Simulation summary

BuPO3H2 adsorbed on bare Cu2O(111), molecular adsorption, coverage 0.81 nm⁻²
functional: r²SCAN+rVV10
total Bader charge summed over the adsorbate atoms, net of nuclear charge: 0.01 e
change in vacuum level on adsorption: -0.57 eV